Computed values

r²SCAN+rVV10 run on C26H30N4S4 in P-1 finished: computed smallest direct band-gap energy Eg,dir = 2.06 eV